Simulation summary

We ran r²SCAN on a (101)-oriented surface of Sc₄In₂O [I4/mmm] (outermost layer a half layer of ScO, subsurface Sc) and found that its outer atoms move out from slab middle (Sc) is -0.01 Å and its outer atoms move out from slab middle (O) is -0.12 Å. We ran r²SCAN on a (110)-oriented surface of orthorhombic zinc silicon nitride (outermost layer ZnN, subsurface Zn) and found that its outer atoms move out from slab middle (N) is 0.11 Å and its outer atoms move out from slab middle (Zn) is -0.05 Å.